Simulation summary

- Y3Co2Ga (P4/mmm): HSE03 volume 22 A^3/atom
- HfTiLi (P4/nmm): HSE volume 20 A^3/atom
- In3AlAs2Sb2 (No. 25), +3% uniaxial strain along [010]: GW (G0W0@r2SCAN) calculated minimum direct energy gap 0.353 eV
- LiIn4F5 (No. 87): r²SCAN ΔEf -2.1 eV/atom
- 1T-SiTe2 (P-3m1), +2% uniaxial strain along [11-20], other dimensions held: r²SCAN (remark: doubtful) DOS within ~0.2 eV of EF 0.404 states/eV per atom
- MgCd3S2Se2 (No. 6): r2SCAN+rVV10 average electron effective mass 0.16 m_0
- Cs2Ag2ZrS3Se (No. 1): GGA-PBEsol lattice constant a 6.077 Å, cell parameter along the b axis 6.087 Å, c 7.584 Å, volumetric mass density 4.832 g/cm3, mean nearest-neighbor separation 2.712 Å
- AgAcPH (No. 129): GGA-PBEsol (remark: without LO-TO splitting) top zone-centre optical mode 912 cm^-1